DFT results

Crystal & System & Theory & Q$_{Bader}$(Zr), mean [e] & Q$_{Bader}$(O), mean [e] \\
\hline
antipolar o-phase of ZrO$_{2}$ with space group P 2_1/b 2_1/c 2_1/a (Pbca) & clamped to the polar phase's (111) plane at +1% biaxial strain, in its own lowest orientation & r2SCAN+rVV10 & 2.69 & -1.35 \\